crystal	symmetry	system	theory	E_surf [J/m²]
monoclinic Sc2S3	C2/c, No. 15	(010)-oriented surface, 10.8 Å film	GGA-PBEsol	0.5
tetragonal In2ScYN4	I-4m2, No. 119	(100)-oriented surface, 9.4 Å film	GGA-PBEsol	0.9